{"formula": "Sc5InN6", "sg": "C2/m", "xc": "PET-OMAD-S (machine-learned potential)", "enthalpy of formation [eV per atom]": -1.70}
{"formula": "chalcopyrite MgSiN2", "xc": "r²SCAN", "remark": "doubtful: it includes the strain energy of another functional's geometry", "relative energy E_rel (reference: Pna21 structure) [meV atom⁻¹]": 33.05}
{"formula": "trigonal Al1 Cu2 Ga1 O4", "sg": "P312", "xc": "SevenNet-l3i5 (machine-learned potential)", "enthalpy of formation [eV per atom]": -1.70}
{"formula": "Re", "sg": "P63/mmc", "case": "+3% uniaxial strain along [0001], other dimensions held", "xc": "PBEsol", "remark": "without LO-TO splitting", "highest phonon wavenumber at q = 0 (without LO–TO splitting) [cm⁻¹]": 155}